- aqueous conversion of [Ta(C6H6O7)(OH)3(H2O)] (distorted octahedral, singlet, ligand bound by 1 alcohol O and 1 carboxyl O, protonated at carboxyl O ×2) to [Ta(C6H6O7)(OH)3] (octahedral, singlet, ligand bound by 1 alcohol O and 2 carboxyl O, protonated at carboxyl O ×2), balanced by liquid water; ligand, in any protonation state: citrate: r2SCAN-D4/SMD//B3LYP-D4 with no outer waters (remark: not checked against measurements) ΔG° at 25 °C 0.4 kJ mol⁻¹
- aqueous conversion of [Cd(C2H7NO)(H2O)4]²⁺ (octahedral, singlet, ligand bound by 1 alcohol OH and 1 amine N, protonated at coordinated alcohol O) to [Cd(C2H7NO)(H2O)3]²⁺ (trigonal bipyramidal, singlet, ligand bound by 1 alcohol OH and 1 amine N, protonated at coordinated alcohol O), balanced by liquid water; ligand, in any protonation state: ethanolamine: ωB97M-V/SMD//B3LYP-D4 with no outer waters (remark: not checked against measurements) ΔG° at 25 °C 10.8 kJ mol⁻¹
- aqueous conversion of [TaO(C2H4NO2)(OH)3]⁻ (distorted octahedral, singlet, ligand bound by 1 amine N and 1 carboxyl O) to [TaO(C2H5NO2)(OH)4]⁻ (octahedral, singlet, ligand bound by 1 carboxyl O, protonated at amine N), balanced by liquid water; ligand, in any protonation state: glycinate: r2SCAN-D4/SMD//B3LYP-D4 with no outer waters (remark: not checked against measurements) ΔG° at 25 °C 18.3 kJ mol⁻¹
- aqueous conversion of [In(C2H3N3)(OH)(H2O)4]²⁺ (octahedral, singlet, ligand bound by 1 ring N, protonated at ring N) to [In(C2H3N3)(OH)(H2O)5]²⁺ (pentagonal bipyramidal, singlet, ligand bound by 1 ring N, protonated at ring N), balanced by liquid water; ligand, in any protonation state: 1,2,4-triazole: PBE0-D3(BJ)/SMD//B3LYP-D4 with no outer waters (remark: not checked against measurements) ΔG° at 25 °C 12.8 kJ mol⁻¹
- the aqueous conversion of [TiO(H3SiO4)2(H2O)2] (square pyramidal, singlet, ligand bound by 2 O, protonated at O ×6) to [Ti(H3SiO4)2(OH)2(H2O)] (trigonal bipyramidal, singlet, ligand bound by 2 O, protonated at O ×6), balanced by liquid water; ligand, in any protonation state: silicate: ωB97M-V/SMD//B3LYP-D4 with 12 explicit outer waters and a learned potential's vibrations (remark: not checked against measurements; unsure by about 10 kJ/mol) ΔG° at 25 °C 9.0 kJ mol⁻¹
- aqueous conversion of [Hg(C2H3O2)(H2O)3]⁺ (roughly trigonal bipyramidal, singlet, ligand bound by 2 carboxyl O) to [Hg(C2H3O2)(H2O)5]⁺ (octahedral, singlet, ligand bound by 1 carboxyl O), balanced by liquid water; ligand, in any protonation state: acetate: LC-ωPBE-D3(BJ)/SMD//B3LYP-D4 with no outer waters (remark: not checked against measurements) ΔG° at 25 °C 18.4 kJ mol⁻¹
- aqueous conversion of [Pb(C2H3N3)(H2O)5]²⁺ (distorted pentagonal pyramidal, singlet, ligand bound by 1 ring N, protonated at ring N) to [Pb(C2H3N3)(H2O)4]²⁺ (square pyramidal, singlet, ligand bound by 1 ring N, protonated at ring N), balanced by liquid water; ligand, in any protonation state: 1,2,4-triazole: r2SCAN-D4/SMD//B3LYP-D4 with no outer waters (remark: not checked against measurements) ΔG° at 25 °C -4.7 kJ mol⁻¹
- [ZrF$_{3}$(OH)$_{2}$(H$_{2}$O)]⁻(aq) → [ZrF$_{3}$(OH)$_{2}$]⁻(aq) step (octahedral → TBP, both in the singlet state), balancing H2O in the liquid state: PBE0-D3(BJ)/SMD//B3LYP-D4 with no outer waters (remark: not checked against measurements) ΔG° at 25 °C 4.7 kJ mol⁻¹
- aqueous conversion of [Cu(S2O3)(H2O)3] (square pyramidal, doublet, ligand bound by 1 S and 1 sulfuryl O) to [Cu(S2O3)(H2O)5] (octahedral, doublet, ligand bound by 1 S), balanced by liquid water; ligand, in any protonation state: thiosulfate: LC-ωPBE-D3(BJ)/SMD//B3LYP-D4 with no outer waters (remark: not checked against measurements) ΔG° at 25 °C 28.0 kJ mol⁻¹
- the aqueous conversion of [Fe(C2H3N3)2(H2O)4]³⁺ (octahedral, sextet, ligand bound by 2 ring N, protonated at ring N ×2) to [Fe(C2H3N3)(C2H4N3)(OH)(H2O)3]³⁺ (octahedral, sextet, ligand bound by 2 ring N, protonated at ring N ×3), balanced by liquid water; ligand, in any protonation state: 1,2,4-triazole: ωB97M-V/SMD//B3LYP-D4 with no outer waters (remark: not checked against measurements) ΔG° at 25 °C -6.2 kJ mol⁻¹
- the aqueous conversion of [Mg(C4H4O6)(H2O)5] (octahedral, singlet, ligand bound by 1 carboxyl O, protonated at alcohol O ×2) to [Mg(C4H4O6)(H2O)3] (octahedral, singlet, ligand bound by 1 alcohol OH and 2 carboxyl O, protonated at alcohol O and coordinated alcohol O), balanced by liquid water; ligand, in any protonation state: L-tartrate: ωB97M-V/SMD//B3LYP-D4 with no outer waters (remark: not checked against measurements) ΔG° at 25 °C -9.5 kJ mol⁻¹
- aqueous conversion of [Fe(C6H4N3)(H2O)5]⁺ (octahedral, quintet, ligand bound by 1 ring N) to [Fe(C6H4N3)(H2O)4]⁺ (trigonal bipyramidal, quintet, ligand bound by 1 ring N), balanced by liquid water; ligand, in any protonation state: benzotriazole: PBE0-D3(BJ)/SMD//B3LYP-D4 with no outer waters (remark: not checked against measurements) ΔG° at 25 °C 4.4 kJ mol⁻¹
- aqueous conversion of [Mn(NH3)3(H2O)3]²⁺ (octahedral, sextet) to [Mn(NH3)3(H2O)2]²⁺ (trigonal bipyramidal, sextet), balancing H2O in the liquid state: ωB97M-V/SMD//B3LYP-D4 with no outer waters (remark: not checked against measurements) ΔG° at 25 °C 11.7 kJ mol⁻¹
- aqueous conversion of [NbO(O2)(OH)3(H2O)]²⁻ (distorted pentagonal bipyramidal, singlet, ligand bound by 2 O) to [NbO(O2)(OH)3]²⁻ (pentagonal pyramidal, singlet, ligand bound by 2 O), balanced by liquid water; ligand, in any protonation state: peroxide: ωB97M-V/SMD//B3LYP-D4 with no outer waters (remark: not checked against measurements) ΔG° at 25 °C -3.5 kJ mol⁻¹
- aqueous conversion of [VOCl2(H2O)3] (distorted octahedral, doublet) to [VOCl2(H2O)2] (square pyramidal, doublet), balancing H2O in the liquid state: LC-ωPBE-D3(BJ)/SMD//B3LYP-D4 with no outer waters (remark: not checked against measurements) ΔG° at 25 °C -1.7 kJ mol⁻¹
- aqueous conversion of [Ni(C6H15NO3)(H2O)2]²⁺ (octahedral, triplet, ligand bound by 3 alcohol OH and 1 amine N, protonated at coordinated alcohol O ×3) to [Ni(C6H15NO3)(H2O)3]²⁺ (octahedral, triplet, ligand bound by 2 alcohol OH and 1 amine N, protonated at alcohol O and coordinated alcohol O ×2), balanced by liquid water; ligand, in any protonation state: triethanolamine: PBE0-D3(BJ)/SMD//B3LYP-D4 with no outer waters (remark: not checked against measurements) ΔG° at 25 °C 6.4 kJ mol⁻¹
- aqueous conversion of [Sn(C2H4O7P2)(H2O)2]²⁻ (distorted seesaw, singlet, ligand bound by 2 phosphoryl O, protonated at alcohol O) to [Sn(C2H5O7P2)(OH)]²⁻ (trigonal pyramidal, singlet, ligand bound by 2 phosphoryl O, protonated at alcohol O and phosphoryl O), balanced by liquid water; ligand, in any protonation state: 1-hydroxyethane-1,1-diphosphonate: LC-ωPBE-D3(BJ)/SMD//B3LYP-D4 with no outer waters (remark: not checked against measurements) ΔG° at 25 °C -7.8 kJ mol⁻¹
- aqueous conversion of [MoO2(C3H4O3)(OH)(H2O)]⁻ (distorted octahedral, singlet, ligand bound by 1 alcohol O and 1 carboxyl O) to [MoO2(C3H5O3)(OH)2]⁻ (octahedral, singlet, ligand bound by 1 alcohol OH and 1 carboxyl O, protonated at coordinated alcohol O), balanced by liquid water; ligand, in any protonation state: L-lactate: LC-ωPBE-D3(BJ)/SMD//B3LYP-D4 with no outer waters (remark: not checked against measurements) ΔG° at 25 °C 27.9 kJ mol⁻¹
- aqueous conversion of [NiF2(H2O)4] (octahedral, triplet) to [NiF2(H2O)3] (square pyramidal, triplet), balancing H2O in the liquid state: r2SCAN-D4/SMD//B3LYP-D4 with no outer waters (remark: not checked against measurements) ΔG° at 25 °C 18.2 kJ mol⁻¹
- aqueous conversion of [Cu(C3H2O4)(H2O)3] (square pyramidal, doublet, ligand bound by 2 carboxyl O) to [Cu(C3H2O4)(H2O)2] (square planar, doublet, ligand bound by 2 carboxyl O), balanced by liquid water; ligand, in any protonation state: malonate: ωB97M-V/SMD//B3LYP-D4 with no outer waters (remark: not checked against measurements) ΔG° at 25 °C 6.0 kJ mol⁻¹
- aqueous conversion of [In(C3H5O3)(H2O)4]²⁺ (octahedral, singlet, ligand bound by 1 alcohol OH and 1 carboxyl O, protonated at coordinated alcohol O) to [In(C3H5O3)(H2O)6]²⁺ (capped trigonal prismatic, singlet, ligand bound by 1 carboxyl O, protonated at alcohol O), balanced by liquid water; ligand, in any protonation state: L-lactate: LC-ωPBE-D3(BJ)/SMD//B3LYP-D4 with no outer waters (remark: not checked against measurements) ΔG° at 25 °C 43.8 kJ mol⁻¹
- aqueous conversion of [Cu(C3H4N2)(H2O)2]⁺ (T-shaped, singlet, ligand bound by 1 ring N, protonated at ring N) to [Cu(C3H4N2)(H2O)3]⁺ (seesaw, singlet, ligand bound by 1 ring N, protonated at ring N), balanced by liquid water; ligand, in any protonation state: imidazole: ωB97M-V/SMD//B3LYP-D4 with 12 explicit outer waters and a learned potential's vibrations (remark: not checked against measurements; unsure by about 10 kJ/mol; a structure keeps a stray imaginary mode) ΔG° at 25 °C 15.0 kJ mol⁻¹
- the aqueous conversion of [Ni(H2PO4)2(H2O)4] (octahedral, triplet, ligand bound by 2 phosphoryl O, protonated at phosphoryl O ×4) to [Ni(H2PO4)2(H2O)3] (octahedral, triplet, ligand bound by 3 phosphoryl O, protonated at phosphoryl O ×4), balanced by liquid water; ligand, in any protonation state: phosphate: r2SCAN-D4/SMD//B3LYP-D4 with no outer waters (remark: not checked against measurements) ΔG° at 25 °C 20.2 kJ mol⁻¹
- the aqueous conversion of [Zn(C2H8N2)(OH)(H2O)3]⁺ (octahedral, singlet, ligand bound by 2 amine N) to [Zn(C2H8N2)(OH)(H2O)]⁺ (tetrahedral, singlet, ligand bound by 2 amine N), balanced by liquid water; ligand, in any protonation state: ethylenediamine: ωB97M-V/SMD//B3LYP-D4 with 12 explicit outer waters and a learned potential's vibrations (remark: not checked against measurements; unsure by about 10 kJ/mol) ΔG° at 25 °C 5.0 kJ mol⁻¹
- the aqueous conversion of [CdCl2(OH)(H2O)2]⁻ (trigonal bipyramidal, singlet) to [CdCl2(OH)]⁻ (trigonal planar, singlet), balanced by liquid water: r2SCAN-D4/SMD//B3LYP-D4 with no outer waters (remark: not checked against measurements) ΔG° at 25 °C 4.8 kJ mol⁻¹
- the aqueous conversion of [Sr(C6H4O2)(H2O)6] (distorted dodecahedral, singlet, ligand bound by 2 phenolic O) to [Sr(C6H5O2)(OH)(H2O)6] (capped square antiprismatic, singlet, ligand bound by 1 phenolic O and 1 phenolic OH, protonated at coordinated phenolic O), balanced by liquid water; ligand, in any protonation state: catecholate: LC-ωPBE-D3(BJ)/SMD//B3LYP-D4 with no outer waters (remark: not checked against measurements) ΔG° at 25 °C 31.7 kJ mol⁻¹
- aqueous conversion of [Zn(C7H6N2)(H2O)5]²⁺ (octahedral, singlet, ligand bound by 1 ring N, protonated at ring N) to [Zn(C7H6N2)(H2O)3]²⁺ (tetrahedral, singlet, ligand bound by 1 ring N, protonated at ring N), balanced by liquid water; ligand, in any protonation state: benzimidazole: PBE0-D3(BJ)/SMD//B3LYP-D4 with no outer waters (remark: not checked against measurements) ΔG° at 25 °C 10.4 kJ mol⁻¹
- aqueous conversion of [Zn(C2H4NO2)2(H2O)2] (octahedral, singlet, ligand bound by 2 amine N and 2 carboxyl O) to [Zn(C2H4NO2)2] (tetrahedral, singlet, ligand bound by 2 amine N and 2 carboxyl O), balanced by liquid water; ligand, in any protonation state: glycinate: LC-ωPBE-D3(BJ)/SMD//B3LYP-D4 with no outer waters (remark: not checked against measurements) ΔG° at 25 °C -15.9 kJ mol⁻¹
- aqueous conversion of [Mg(C3H2O4)(H2O)4] (octahedral, singlet, ligand bound by 2 carboxyl O) to [Mg(C3H2O4)(H2O)3] (trigonal bipyramidal, singlet, ligand bound by 2 carboxyl O), balanced by liquid water; ligand, in any protonation state: malonate: PBE0-D3(BJ)/SMD//B3LYP-D4 with no outer waters (remark: not checked against measurements) ΔG° at 25 °C 6.7 kJ mol⁻¹
- aqueous conversion of [SiF(OH)4]⁻ (trigonal bipyramidal, singlet) to [SiOF(OH)2]⁻ (tetrahedral, singlet), balancing H2O in the liquid state: ωB97M-V/SMD//B3LYP-D4 with no outer waters (remark: not checked against measurements) ΔG° at 25 °C 5.1 kJ mol⁻¹
- aqueous conversion of [Zn(NH3)3(H2O)3]²⁺ (distorted octahedral, singlet) to [Zn(NH3)3(H2O)2]²⁺ (trigonal bipyramidal, singlet), balancing H2O in the liquid state: ωB97M-V/SMD//B3LYP-D4 with no outer waters (remark: not checked against measurements) ΔG° at 25 °C -13.7 kJ mol⁻¹
- aqueous conversion of [In(C2H7O7P2)(H2O)4]²⁺ (octahedral, singlet, ligand bound by 2 phosphoryl O, protonated at alcohol O and phosphoryl O ×3) to [In(C2H7O7P2)(H2O)6]²⁺ (pentagonal bipyramidal, singlet, ligand bound by 1 phosphoryl O, protonated at alcohol O and phosphoryl O ×3), balanced by liquid water; ligand, in any protonation state: 1-hydroxyethane-1,1-diphosphonate: PBE0-D3(BJ)/SMD//B3LYP-D4 with no outer waters (remark: not checked against measurements) ΔG° at 25 °C 35.8 kJ mol⁻¹